alpha-aluminum oxide, Al-site vacancy next to C replacing Al, charge +2, spin 2, about C1 symmetry, nucleus: O with 4 Al at 1.87 to 1.99 Å, 9.97 Å from the atom with the most spin by DD-PBE0 on HSE06 geometries (remark: the ground state is unsure) → isotropic ¹⁷O hyperfine coupling a -7.26 MHz, axial ¹⁷O hyperfine coupling b (A∥ = a + 2b) -5.38 MHz, quadrupole coupling eQVzz/h of ¹⁷O 3.14 MHz, net spin on the atom (in its Voronoi cell) 0.120 electrons